Simulation summary

Calculations on Au on Si's site next to interstitial F in diamond cubic Si in Fd-3m (charge -1, spin 1/2, about Cs symmetry, nucleus: Si with 4 Si at 2.34 to 2.36 Å, 7.75 Å from the atom with the most spin, mean of 2 alike) with PBEsol on HSE06 geometries (remark: a mean over unlike nuclei or directions; sensitive to the k-mesh) yield a ∫(ρ↑ − ρ↓) dV over the atom's Voronoi cell of 0.017 electrons.
With DD-PBE0 on HSE06 geometries, we obtain for interstitial C in monoclinic HfO2 in P21/c (charge +1, spin 1/2, about C1 symmetry, nucleus: Hf with 7 O at 2.05 to 2.34 Å and 1 C at 2.32 Å, 2.32 Å from the atom with the most spin) a ∫(ρ↑ − ρ↓) dV over the atom's Voronoi cell of -0.007 electrons.
With PBEsol on HSE06 geometries, we obtain for a vacancy of Si next to interstitial H in 3C-SiC in F-43m (3C polytype, charge -1, spin 1, about C3v symmetry, nucleus: Si with 4 C at 1.88 to 1.89 Å, 4.65 Å from the atom with the most spin, mean of 6 alike) a ∫(ρ↑ − ρ↓) dV over the atom's Voronoi cell of 0.005 electrons.
Calculations on a vacancy–hafnium defect pair (V(O)–Hf(Si)) in low quartz (SiO2) (charge -1, spin 1/2, about C1 symmetry, nucleus: Si with 3 O at 1.68 Å and 1 Hf at 2.62 Å, 2.62 Å from the atom with the most spin) with PBEsol on HSE06 geometries (remark: a lower, rearranged state exists) yield a ∫(ρ↑ − ρ↓) dV over the atom's Voronoi cell of 0.168 electrons.
With PBEsol on HSE06 geometries, we obtain for substitutional antimony on the nitrogen site in β-Si3N4 (charge +1, spin 1/2, on the N site with 3 Si at a mean 1.74 Å, about Cs symmetry, nucleus: Si with 4 N at 1.70 to 1.84 Å, 4.99 Å from the atom with the most spin) (remark: this charge is never the stable one) a ∫(ρ↑ − ρ↓) dV over the atom's Voronoi cell of 0.005 electrons.